Simulation summary

r2SCAN+rVV10 predicts that vacancy-compensated Al-doped Hf0.5Zr0.5O2 in the antipolar Pbca structure, 12.5% Al on cation sites, 3.12% V_O on O sites (clamped to the polar phase's (001) plane at 0% biaxial strain, in its own lowest orientation, one quasi-random Hf14Zr14Al4O62 cell) (remark: not checked against measurements) has a short lattice constant of the pseudocubic cell of 4.997 Å, a b_pc (a_pc ≤ b_pc ≤ c_pc) of 5.013 Å and a longest pseudocubic axis of 5.228 Å.
DFT-LDA predicts that monoclinic (P21/c) HfO2 with S on 6.25% of the anion sites (stress-free, Hf32O60S4 cell) (remark: not checked against measurements) has a short lattice constant of the pseudocubic cell of 5.099 Å, a b_pc (a_pc ≤ b_pc ≤ c_pc) of 5.151 Å and a longest pseudocubic axis of 5.232 Å.